Computed values

| Formula | Space group | System | Method | Remark | Result |
|---|---|---|---|---|---|
| InSiTe3 | P-31m | nanosheet, 1 layer | GAM | - | calculated energy gap 0.95 eV |
| TiMo3 | P21/m | (010) surface, 4.4 Å film | PBEsol | - | density of states within about 0.2 eV of the Fermi energy 1.457 states/eV per atom |
| Pt3Ni2CuAl6 | Cmmm | point defect v_Al⁰ (next to 6 Al, 4 Ni and 4 Pt), 24-atom cell, from the pure elements | optB86b-vdW | doubtful: it includes the strain energy of another functional's geometry | energy of formation 1.76 eV |
| GeSiN2O (010) surface | Cc | 11.3 Å film | PBEsol | - | ionization potential 6.67 eV |
| ordered W0.875Mo0.125N | P2 | point defect Mo_W⁰ (site 3 of 4), 32-atom cell, from the pure elements | SevenNet-0 (machine-learned potential) | - | energy of formation -0.47 eV |
| InGa5P6 | Pm | - | r2SCAN | - | a-axis lattice constant 6.775 angstrom; unit-cell parameter b 3.904 angstrom; length of lattice vector c 9.580 angstrom |
| TiNi8 (110) surface | I4/mmm | 15.8 Å film | PBEsol | - | net magnetization 0.24 μB/atom |
| LuO2 | C2/m | - | SCAN+rVV10 | doubtful | CBM effective mass 0.86 m₀ |